Computed values

According to GGA-PBEsol, AuIr₃ [R3̄m] has a mean density of states in a window of roughly ±0.2 eV centred on E_F of 0.906 states/eV per atom and a Fermi-surface average of v_F of 5.295 10⁵ m/s.

According to PET-MAD-S 1.6 (machine-learned potential), TiSnO₃ [P2₁/m] has a Voigt–Reuss–Hill shear modulus of 24.45 GPa, a Young's modulus E in the Hill approximation of 59.41 GPa, a Poisson's ratio (Hill) of 0.215, a longitudinal sound velocity v_l (polycrystalline) of 3.719 km/s, a polycrystalline transverse sound velocity of 2.241 km/s and a Debye temperature from elastic constants of 301.6 K.

At the r²SCAN level, AgNi₄ [R3̄m] (lattice parameters set to Pd₄Ag values) (remark: doubtful: the run may have ended in a false, metastable or unconverged electronic or spin state; without LO-TO splitting) shows an ω_max(Γ) of 258 1/cm.

At the GGA-PBEsol level, InTi₃N [Pm3̄m] shows a longitudinal sound velocity v_l (polycrystalline) of 5.782 km/s, a polycrystalline transverse sound velocity of 2.288 km/s and a Debye temperature from elastic constants of 318.1 K.

At the r²SCAN level, ScBe₅ [P6/mmm] shows a heat of formation of -0.21 eV per atom.

At the GGA-PBEsol level, TaLaN₂Se [P4mm] shows a softest optical mode frequency at q = 0 (negative if unstable) of 105.1 1/cm.

According to GGA-PBEsol, TaSi₂C₃ [P3m1] has a heat of formation of 0.00 eV per atom.

According to GAM, Al₂InScN₄ [R3m] ((0001) plane strained biaxially by +1.5%) has an atomic volume of 10.7 Å^3/atom.

At the HSE12s level, Ga₅InSr₄Si₂ [Imm2] shows a mean density of states in a window of roughly ±0.4 eV centred on E_F of 0.322 states/eV per atom.

According to LDA, Bi₄PbSnZnBe [I4̄] (remark: doubtful: it includes the strain energy of another functional's geometry) has a heat of formation of 0.21 eV per atom.

At the TM level, Mg4PtCu [I422] (remark: doubtful) shows a mean density of states in a window of roughly ±0.2 eV centred on E_F of 0.430 states/eV per atom.

At the r²SCAN level, SnGeSi₆ [Amm2] shows an atomic volume of 22.0 Å^3/atom.